Simulation summary

VW$_{3}$CN$_{3}$ (Cm, no. 8), in the unit cell of TaW$_{3}$CN$_{3}$ by GGA-PBEsol => average nearest-neighbour interatomic distance 1.969 Å, mean distance d$_{avg}$ of the 4 nearest atoms from the V site 1.962 Å
HfBr4 (P-43m) by r2SCAN+D3(BJ) => volumetric mass density 4.448 g/cc, average nearest-neighbour interatomic distance 2.443 Å, a 5.708 Å, mean distance d$_{avg}$ of the 4 nearest atoms from the Hf site 2.443 Å; vs experiment: HfBr4 (cubic, Pa-3): density = 4.9 g/cm³
SnGeSi$_{2}$O$_{8}$ (Immm, no. 71), +4.5% [001]/[100] shear strain by rigid-ion Morse (force field) => elastic strain energy -5.005 meV/atom, shear stress 0.239 GPa
L12 Pt3Sn (Pm-3m), at 2 GPa by r²SCAN => DOS near E$_{F}$ (about ±0.2 eV) 0.279 states/eV per atom, average Fermi velocity 3.278 10⁵ m/s, temperature of fusion (T$_{fus}$) 1363 K; vs experiment: Pt3Sn (Pm-3m) at ambient pressure: melting point = 1365 °C (incongruent)
Sn$_{3}$Si$_{5}$ (P$\bar{4}$3m, no. 215) by GGA-PBEsol (remark: without LO-TO splitting) => highest-frequency Γ mode without LO–TO splitting 424 cm-1
SrCaO$_{2}$ (P$\bar{6}$m2, no. 187) by LDA => calculated direct band gap 3.244 eV
RhNi2Al3 (P-3m1) by GGA-PBE => a 4.150 Å, unit-cell edge length c 5.102 Å, volumetric mass density 6.572 g/cc, average nearest-neighbour interatomic distance 2.530 Å
Pt$_{2}$Ni$_{2}$GeSi$_{3}$ (Pm, no. 6), under uniaxial strain of +1% in the [010] direction by GGA-PBEsol => DOS near E$_{F}$ (about ±0.2 eV) 0.239 states/eV per atom, elastic strain energy 0.591 meV/atom, uniaxial stress (tension positive) 1.379 GPa